First-principles data

Formula & System & Functional & Remark & Result \\
\hline
dried amorphous SiO$_2$ with 1.4 × 10¹⁴ free OH/cm² and strained, exposed surface Si & reaction SiH3Me → SiCH5* + H* (SiH3Me = methylsilane), 1.45 nm² periodic slab, gas held at 10 Pa & transition-state theory on rev-vdW-DF2//r²SCAN+rVV10 & this method missed its lab check on sticking probabilities; one patch of a glass that a learned potential made; the product can fall back, so it assumes a further step that takes 1 s; the slab has a lower form; with estimated vibrations & log10 of the site-normalised net rate (s⁻¹) at 150 °C, parallel reactions not considered -0.7; log10 of the site-normalised net rate (s⁻¹) at 250 °C, parallel reactions not considered -0.7; log10 of the site-normalised net rate (s⁻¹) at 350 °C, parallel reactions not considered -2.4; log10 of the site-normalised net rate (s⁻¹) at 450 °C, parallel reactions not considered -3.8 \\
H-transfer step from adsorbed HCOO to the Rh(111) surface, HCOO* → CO$_2$* + H* & - & harmonic transition-state theory on optB88-vdW//rev-vdW-DF2 & the same calculation in rev-vdW-DF2 missed its lab check on barriers & lg(k$_{fwd}$/s⁻¹) at 200 °C 3.9; lg(k$_{fwd}$/s⁻¹) at 300 °C 5.5; lg(k$_{fwd}$/s⁻¹) at 400 °C 6.7; log10 of the backward rate constant in site⁻¹ s⁻¹ at 300 °C and unit coverages 3.8 \\
a-In–Ga–Zn–O with cation ratio In:Ga:Zn = 2:1:3 & O atom (neighbours Zn at 1.93 Å (which has 4 O), Zn at 2.01 Å (4 O), In at 2.13 Å (6 O), Zn at 2.14 Å (4 O); H at 2.17 Å; 2.17 Å from the defect) with the most spin in its sphere at interstitial H (charge 0; as H on metal; nearest metals Zn at 1.6 Å, Zn at 1.7 Å, Zn at 1.9 Å, Zn at 3.2 Å and Zn at 3.2 Å) & HSE06 on r²SCAN geometries & a learned potential made the glass; the structure isn't a minimum in HSE06; this form is never the stable one in HSE06 & s contribution to the local spin moment in the PAW sphere 0.008 electrons; on-site p spin magnetisation within the PAW radius 0.180 electrons \\
transition state of the gas-phase ligand exchange Cu(iPr-amd) + Al(CH3)3 → Cu(CH3) + Al(iPr-amd)(CH3)2 & singlet path, step 2 of 2; iPr-amd: N,N'-diisopropylacetamidinate & ωB97X-D3(BJ) & - & Cu-N bond length (bond that breaks during the reaction) 2.75 Å; Mayer bond order (MBO) of the Cu–N bond cleaved during the reaction 0.03; Al-C bond length (bond that breaks during the reaction) 2.41 Å; Mayer bond order (MBO) of the Al–C bond cleaved during the reaction 0.41; d(Cu–C) for the bond formed by the reaction 2.01 Å; Mayer bond order of the Cu–C bond formed in the reaction 0.73 \\